When a (110) surface slab of YScPd2 (about 7 Å thick, with Ni for the outermost Pd) is calculated with DFT-PBEsol, the N(E) within ~0.2 eV of EF is 0.671 states/eV per atom.

When a (001)-oriented surface of LaNiCu2 [P-1, no. 2] (18.0 Å film) is calculated with r²SCAN+rVV10, the N(E) within ~0.2 eV of EF is 0.565 states/eV per atom.

We ran DFT-r2SCAN on NiAu [P4/nmm] and found that its N(E) within ~0.2 eV of EF is 0.728 states/eV per atom, its mean magnitude of the group velocity on the Fermi surface is 3.779 10⁵ m/s and its largest local spin magnetic moment μ_spin is 0.735 Bohr magnetons.

When the (100) surface of WRh2Cu [I4/mmm] (3.9 Å film) is calculated with DFT-HSE06, the N(E) within ~0.2 eV of EF is 0.768 states/eV per atom.

When a (010)-oriented surface of Sc6IrAg5 [Cmmm, no. 65] (14.3 Å film) is calculated with DFT-HSE06, the N(E) within ~0.2 eV of EF is 0.570 states/eV per atom.

We ran HISS on the (101) surface of CaV2Ga4 [I4/mmm] (8.1 Å film) and found that its N(E) within ~0.2 eV of EF is 0.343 states/eV per atom.

When ZrNb2CN2 [P-3m1] is calculated with optB88-vdW, the N(E) within ~0.2 eV of EF is 0.404 states/eV per atom.

When TiPdNiAl [F-43m, no. 216] is calculated with DFT-PBEsol, the N(E) within ~0.2 eV of EF is 0.854 states/eV per atom, the mean magnitude of the group velocity on the Fermi surface is 3.081 10⁵ m/s, the arithmetic mean of the Voigt and Reuss shear moduli is 45.66 GPa, the VRH-averaged elastic modulus E is 126.1 GPa, the stiffness matrix element C11 is 203.4 GPa and the stiffness matrix element C12 is 163.0 GPa.

We ran DFT-PBEsol on a (10-11) surface slab of Cr8Ru5 (about 8 Å thick, with Ta for the outermost Cr) and found that its N(E) within ~0.2 eV of EF is 1.228 states/eV per atom.

When Zr2TaFe [P4mm, no. 99] is calculated with DFT-r2SCAN, the N(E) within ~0.2 eV of EF is 0.854 states/eV per atom, the mean magnitude of the group velocity on the Fermi surface is 2.853 10⁵ m/s, the spin polarisation in the vicinity of the Fermi level is -13.22 % and the largest local spin magnetic moment μ_spin is 1.788 Bohr magnetons.

We ran r²SCAN+SOC on MgZnIn [P-6m2] and found that its N(E) within ~0.2 eV of EF is 0.329 states/eV per atom and its mean magnitude of the group velocity on the Fermi surface is 12.47 10⁵ m/s.

We ran r²SCAN+D3(BJ) on a (100)-oriented surface of Mg4CuZn [I422, no. 97] (16.4 Å film) (remark: doubtful) and found that its N(E) within ~0.2 eV of EF is 0.397 states/eV per atom.